DFT results

r²SCAN gives rhombohedral NaRuO₃ (R-3, No. 148) an electron effective mass of 11.00 m_e.